Task: estimate the r2SCAN result for Mo diffusion along the Σ9 (114)[11̄0] symmetric tilt grain boundary in bcc W (remark: this method missed its lab check).
Answer: energy of substitutional Mo relative to the lowest-energy Mo configuration there 0.00 eV, substitutional molybdenum–tungsten vacancy pair energy relative to the most stable molybdenum state there 2.18 eV and relative energy of the Mo interstitial or interstitialcy, referenced to the most stable Mo state there 1.90 eV